| formula | space group | method | remark | result |
|---|---|---|---|---|
| orthorhombic Ba2Cu3Au | Fmmm, #69 | r²SCAN | - | volume 25.6 Å³/atom |
| tetragonal SrMgZnIn2 | I4mm, #107 | r²SCAN | - | unscreened plasma energy of free electrons 5.84 eV; least unscreened plasma energy over polarisations 5.09 eV; lowest plasmon 10.96 eV; plasmonic quality −ε1/ε2 at 633 nm 0.28; sunlight absorbed by an opaque piece 34 %; daylight through a 10 nm film 23 % |
| trigonal Bi2In4S9 | P-3c1, #165 | r2SCAN shifted to the HSE06 gap + spin-orbit coupling | - | calculated onset above band gap 0.29 eV; onset of direct absorption at 10 per μm 2.21 eV; direct absorption at 589 nm 3.7 per μm; efficiency of an ideal solar cell 0.5 μm thick by direct absorption 18.7 % |
| orthorhombic La4CoSnBi | Cmcm, #63 | r²SCAN | - | mean interband ε2 from 800 to 2500 nm 22 |
| monoclinic Ca2CdSnCl8 | P2/m, #10 | r2SCAN+rVV10 | - | electron mass (along b) 0.77 m_e; electron mass (at 16° from the normal to the ab plane) 1.8 m_e; electron mass (at 16° from a) 3.3 m_e |
| monoclinic Na2Li2PaS4 | C2/m, #12 | r2SCAN shifted to the HSE06 gap | - | refractive index at long wavelengths 2.05; electronic permittivity 4.19; refractive index at 589 nm 2.13; birefringence at long wavelengths 0.105; birefringence at 589 nm 0.125; onset of direct absorption at 1 per μm 2.56 eV |
| trigonal Au2Ga3 | P-3m1, #164 | r²SCAN | - | volume 19.0 Å³/atom |
| rhombohedral Ag2Zn3 | R-3m, #166 | r²SCAN | - | permittivity at 633 nm (ε1) -22; permittivity at 633 nm (ε2) 13 |
| tetragonal AgAuBi | P4/nmm, #129 | r²SCAN | - | mean Bader basin volume (Ag) 17.6 Å³; mean Bader basin volume (Au) 23.3 Å³; mean Bader basin volume (Bi) 25.5 Å³ |
| YScTe2 | P-3m1 | r2SCAN+rVV10 | - | interband ε2 (0.5 eV) 27; interband ε2 (0.75 eV) 23; interband ε2 (1 eV) 19; interband ε2 (1.25 eV) 14; interband ε2 (1.5 eV) 12; interband ε2 (2 eV) 5.0 |
| rhombohedral PdPtAu2 | R3m, #160 | r²SCAN | - | resistivity times mean free path along worst axis 15.9 ×10⁻¹⁶ Ω m² |
| orthorhombic Ti12TaSn3 | Pmmm, #47 | r²SCAN | metallic, and in good metals electrons carry most of the heat | bulk over shear modulus 2.13; longitudinal sound speed 5.42 km/s; transverse sound speed 2.91 km/s; mean sound speed 3.25 km/s; Debye temperature 370 K; minimum lattice thermal conductivity 0.91 W/(m K) |
| tetragonal Nb5Ir4Ga | P4/mmm, #123 | r²SCAN | - | plasma frequency 5.89 eV; rms Fermi velocity 5.29 ×10⁵ m/s; resistivity times mean free path 7.99 ×10⁻¹⁶ Ω m²; lowest plasma frequency 4.91 eV; highest plasma frequency 6.33 eV; resistivity times mean free path along best axis 6.63 ×10⁻¹⁶ Ω m² |
| monoclinic Na3OsO4(OH)2 | P2_1/m, #11 | r²SCAN | - | mean spins with what they induce (Os) 1 μB |
| tetragonal Eu3Ta2N6 | I4/mmm, #139 | r²SCAN | - | calculated band gap 0.00 eV |
| tetragonal TiNbGe | P4/nmm, #129 | r²SCAN | - | wavelength (dip in reflectance) 580 nm; reflectance (dip in reflectance) 50 % |
| cubic Rb2AcPuO6 | Fm-3m, #225 | r2SCAN+U | - | electrons per atom (filled shells, Rb 4p) 5.9; band centre from the valence band top (filled shells, Rb 4p) -9.27 eV; electrons per atom (filled shells, Ac 6d) 1.1; band centre from the valence band top (filled shells, Ac 6d) -2.32 eV; electrons per atom (filled shells, Ac 5f) 0.5; band centre from the valence band top (filled shells, Ac 5f) -1.83 eV |
| monoclinic Au6ZnSn | C2/m, #12 | r²SCAN | - | absorption of a small sphere in water (400 to 700 nm) 20 μm²/μm³; absorption of a small sphere in water (700 to 1350 nm) 2.5 μm²/μm³ |
| monoclinic BiScO3 (bismuth scandium oxide) | C2/c, #15 | r²SCAN | - | mean Bader basin volume (Bi) 19.3 Å³; mean Bader basin volume (Sc) 8.4 Å³; mean Bader basin volume (O) 13.7 Å³ |
| Mg3MnPd12 | P4/mmm | r²SCAN | - | states at the Fermi level per eV per atom of its element (Mn 3d) 0.24; states at the Fermi level per eV per atom of its element (Pd 4d) 0.98 |
| triclinic C16H22ORu | P-1, #2 | r2SCAN+rVV10 | - | hole mass (at 7° from the normal to the ac plane) 5.1 m_e; hole mass (at 12° from the normal to the ab plane) 12 m_e; hole mass (at 9° from a) 42 m_e |
| Nb4GaC3 | P63/mmc | r²SCAN | - | bulk modulus 231 GPa |
| tetragonal TiRuPtAl | I-4m2, #119 | r²SCAN | - | calculated band gap with spin-orbit coupling 0.00 eV |
| monoclinic LaV(PO4)2 | C2/m, #12 | r2SCAN+U | - | largest spin moment within a sphere 1.53 μB |
| triclinic CoPaNpS4 | P-1, #2 | r2SCAN shifted to the HSE06 gap | - | refractive index at long wavelengths 3.82; electronic permittivity 14.6; refractive index at 589 nm 3.32; birefringence at long wavelengths 1.292; birefringence at 589 nm 0.648; onset of direct absorption at 1 per μm 1.15 eV |
| Sc5Sb3N | P63/mcm | r²SCAN | - | net spin moment (with spin-orbit coupling) 1.31 μB per formula unit |
| orthorhombic La3RuGe2 | Pnma, #62 | r²SCAN | - | volume 26.6 Å³/atom |
| monoclinic KTlGeO4 | P2_1/m, #11 | r²SCAN | - | field gradient Vzz (K) -2.49 ×10²¹ V/m²; field gradient's asymmetry (K) 0.03; quadrupole coupling size (K) 3.62 MHz; highest NQR line (K) 1.81 MHz; field gradient Vzz (Tl) -12.6 ×10²¹ V/m²; field gradient's asymmetry (Tl) 0.98 |
| monoclinic Rb2K3F5 | C2/m, #12 | r2SCAN + spin-orbit coupling | - | valence spin splitting 0.00 meV; valence spin splitting coefficient α 0.00 eV Å; conduction spin splitting 0.00 meV; conduction spin splitting coefficient α 0.00 eV Å |
| orthorhombic Mg2Au8Al | Immm, #71 | r²SCAN | - | states at the Fermi level per eV per atom of its element (Au 5d) 0.064; states at the Fermi level per eV per atom of its element (Al 3p) 0.36 |
| Ba3CoRu2O9 | P-3m1 | r2SCAN+U | - | volume 13.1 Å³/atom |
| tetragonal K3MgBr5 | I4/mcm, #140 | r2SCAN+rVV10 | - | electrons per atom (filled shells, K 3p) 6.0; band centre from the valence band top (filled shells, K 3p) -12.44 eV; electrons per atom (filled shells, Br 4p) 5.8; band centre from the valence band top (filled shells, Br 4p) -1.61 eV |